Calculations on Sr2LaNi4Ga2 (C2/m, No. 12) with r2SCAN meta-GGA yield a ⟨V_Bader⟩(Sr) of 20.0 Å^3, a ⟨V_Bader⟩(La) of 24.4 Å^3, a ⟨V_Bader⟩(Ni) of 19.7 Å^3 and a ⟨V_Bader⟩(Ga) of 20.9 Å^3.
With r2SCAN meta-GGA, we obtain for Rb2BeH4 (Pnma) a mean net atomic charge of Rb from Bader analysis of 0.81 e, a mean net atomic charge of Be from Bader analysis of 1.61 e and a mean net atomic charge of H from Bader analysis of -0.81 e.
Calculations on GaTi4Se8 (F-43m, No. 216) with r2SCAN meta-GGA yield a V/N of 22.2 Å³/atom.
With r²SCAN+rVV10, we obtain for BaPtAuBi2 (P2_1/m, No. 11) a bismuth 6s occupation number per atom of 1.8, an occupied Bi 6s band center relative to the Fermi level of -11.12 eV, a bismuth 6p occupation number per atom of 3.7 and an occupied Bi 6p band center relative to the Fermi level of -3.16 eV.
Calculations on Bi2Pd(SeO3)4 (P21/c) with r2SCAN meta-GGA yield an E_hull of 0.0 meV per atom, an E_coh of 3.74 eV/atom, a crystal density of 5.71 g/cm^3 and an energy of formation including the spin-orbit interaction of -0.898 eV/atom.
With r²SCAN+rVV10, we obtain for C5H8N2O3 (P2_1, No. 4) a mean net atomic charge of C from Bader analysis of 0.87 e, a mean net atomic charge of H from Bader analysis of 0.26 e, a mean net atomic charge of O from Bader analysis of -1.24 e and a mean net atomic charge of N from Bader analysis of -1.33 e.
Calculations on SnVO4 (I4_1md, No. 109) with r²SCAN+U yield an in-plane (ab) hole effective mass of 7.5 mₑ and a hole effective mass along the c axis of 7.3 mₑ.
Calculations on U3ZrSb5 (P6_3/mcm, No. 193) with r²SCAN+rVV10 yield an occupied Sb 5s band center relative to the Fermi level of -9.62 eV, an antimony 5p occupation number per atom of 3.3 and an occupied Sb 5p band center relative to the Fermi level of -2.96 eV.
With r²SCAN+U shifted to the HSE06 gap, we obtain for MgMnV(PO4)2F2 (P1, No. 1) a refractive index in the long-wavelength limit of 1.87, a high-frequency dielectric constant of 3.49, a refractive index n (λ = 589 nm) of 1.33, a birefringence Δn at long wavelengths of 0.370, a Δn(589 nm) of 0.878 and a photon energy at which the direct absorption coefficient reaches 1 μm⁻¹ of 1.65 eV.
Calculations on La3Pt2Ag2Ge4 (Immm, No. 71) with r2SCAN meta-GGA yield a ⟨V_Bader⟩(La) of 22.1 Å^3, a ⟨V_Bader⟩(Pt) of 26.8 Å^3, a ⟨V_Bader⟩(Ag) of 20.0 Å^3 and a ⟨V_Bader⟩(Ge) of 20.9 Å^3.
Calculations on MgNiRuP2 (I-4m2) with r2SCAN meta-GGA yield a magnetic moment per atom of 0.00 μ_B/atom.
Calculations on Hf4C2O (C2/m) with r2SCAN meta-GGA yield an avg. Im ε_inter for λ from 800 to 2500 nm of 20.
Calculations on Sr2AlTiS5 (Cmc21) with r2SCAN meta-GGA yield a m_e*[100] of 7.7 mₑ.
Calculations on Zr4Ru5Sn (P4/mmm, No. 123) with r2SCAN meta-GGA yield a mean net atomic charge of Zr from Bader analysis of 1.58 e, a mean net atomic charge of Ru from Bader analysis of -1.36 e and a mean net atomic charge of Sn from Bader analysis of 0.48 e.
Calculations on LaMnSbO (P4/nmm, No. 129) with r2SCAN meta-GGA yield an absolute value of eQV_zz/h at the manganese nucleus of 8.72 MHz, a highest Mn NQR frequency of 2.62 MHz, a Sb-site V_zz of -3.08 ×10²¹ V/m², an asymmetry parameter η of the Sb EFG tensor of 0.00, an absolute value of eQV_zz/h at the antimony nucleus of 40.4 MHz and a highest Sb NQR frequency of 12.1 MHz.
Calculations on Bi2ScGaO6 (P2_1/c, No. 14) with HSE06 hybrid DFT yield a calculated E_g^dir of 4.06 eV, a calculated SOC-corrected band gap of 3.31 eV and a calculated minimum vertical band gap in the presence of SOC of 3.45 eV.
With r²SCAN+rVV10, we obtain for CH6ClNO (Pbcm) a carbon 2p occupation number per atom of 3.1, a centre of gravity of the occupied C 2p states with respect to the top of the valence band of -4.52 eV, a hydrogen 1s occupation number per atom of 0.6, a centre of gravity of the occupied H 1s states with respect to the top of the valence band of -6.04 eV, an oxygen 2p occupation number per atom of 4.6 and a centre of gravity of the occupied O 2p states with respect to the top of the valence band of -3.90 eV.
With r²SCAN+rVV10 shifted to the HSE06 gap, we obtain for Cr2Se9 (C2/c, No. 15) a real part of the refractive index for E ∥ b at 589 nm of 3.50, a refractive index (589 nm, nearly ⊥ bc plane) of 4.14 and a RI at 589 nm (10° from the c axis) of 4.17.
With r2SCAN meta-GGA, we obtain for orthorhombic K2Cd2(SO4)3 an E_form of -1.74 eV/atom.
With r2SCAN meta-GGA, we obtain for Mg2Pt2In (Immm, No. 71) a N(E_F) including spin-orbit coupling of 0.29 per eV per atom.
Calculations on YPdScSe3 (Cmcm) with r2SCAN meta-GGA yield a minimum palladium–selenium bond distance d_min of 2.50 Å, a minimum scandium–selenium bond distance d_min of 2.78 Å and a minimum yttrium–selenium bond distance d_min of 2.87 Å.
With r²SCAN+rVV10, we obtain for C10H12INO6S (P1, No. 1) a calculated minimum vertical band gap in the presence of SOC of 3.78 eV.
With r2SCAN meta-GGA, we obtain for HfCuSi (I4/mmm, No. 139) an absorption cross section per unit volume of a small sphere in water from 400 to 700 nm of 13 μm²/μm³ and an absorption cross section per unit volume of a small sphere in water from 700 to 1350 nm of 7.0 μm²/μm³.
Calculations on SrAuGa2Al (Imm2, No. 44) with r2SCAN meta-GGA yield a K_0 of 72 GPa.